CBr4 (space group I-42m, no. 121); TASK; mean electron mass: 1.97 m_e
CdCr2SnO6 (space group R3, no. 146); DFT (r2SCAN); mean electron mass: 0.45 m_e
NaBaCoH6 (space group F-43m, no. 216), [110]–[001] shear strain: +2.25%; hybrid DFT (HSE06) (remark: doubtful); mean electron mass: 1.05 m_e
C6HF5O (space group Cc, no. 9), uniaxial [100] strain of -1%; r²SCAN+D3(BJ); mean electron mass: 0.65 m_e
C6H14Fe2N4O4Te2 (space group P-1); optB88-vdW+U (remark: doubtful); mean electron mass: 6.23 m_e
Hf2Zr2S5Se3 (space group Pm, no. 6); GLLB-SC; mean electron mass: 0.51 m_e
Ag3TlZrS4 (space group P-43m, no. 215), ε_biax = +1% in the (001) plane; DFT (PBEsol); mean electron mass: 0.60 m_e
Sc2GaAlN4 (space group I-4, no. 82); DFT (r2SCAN); mean electron mass: 1.77 m_e
La2SiO5 (space group C2/c), +3% biaxial strain in the (001) plane; DFT (PBEsol); mean electron mass: 0.68 m_e
C16H4F6P2O2 (space group P-1); rVV10; mean electron mass: 3.39 m_e
MgMn5Te6 (space group P3m1, no. 156); hybrid DFT (HSE06); mean electron mass: 2.05 m_e
YbOCl (space group R-3m, no. 166), uniaxial [11-20] strain of -2%; rev-vdW-DF2; mean electron mass: 1.25 m_e
corundum-type Mg4Ta2O9, ε_biax = +3% in the (11-20) plane; DFT (PBEsol); mean electron mass: 1.37 m_e
CuCNS (space group P63mc, no. 186), uniaxial [1-100] strain of -2.4%; DFT (PBEsol); mean electron mass: 0.76 m_e
CuCd2AlTe4 (space group I-42m, no. 121); DFT-LDA; mean electron mass: 0.07 m_e
SiO2 (space group P6322, no. 182), uniaxial [1-100] strain of -1%; SCAN; mean electron mass: 0.57 m_e; vs measured: SiO2 (amorphous): electron mass = 0.5 m_e (film, tunnelling effective mass, thermally grown thin oxide, Fowler-Nordheim tunnelling)
Li2HPSe4 (space group P1); DFT (PBEsol); mean electron mass: 1.08 m_e
Mo4S6TeSe (space group Pm, no. 6); rev-vdW-DF2; mean electron mass: 0.64 m_e
C6H3I2NO3 (space group P-1, no. 2); N12-SX; mean electron mass: 3.92 m_e
K2PdHg2Cl8 (space group C2/m); hybrid DFT (HSE06) (remark: doubtful); mean electron mass: 1.45 m_e
In2Ga3P4As (space group Cm, no. 8); DFT (r2SCAN); mean electron mass: 0.09 m_e
NaSnAs (space group P63mc, no. 186); DFT (PBEsol) (remark: doubtful: the gap is so narrow that the bands may be inverted); mean electron mass: 0.24 m_e
scheelite ZrGeO4, [100]–[001] shear strain: +6.75%; hybrid DFT (HSE06) (remark: doubtful); mean electron mass: 0.98 m_e
InAlO3 (space group R3c, no. 161); TASK; mean electron mass: 0.35 m_e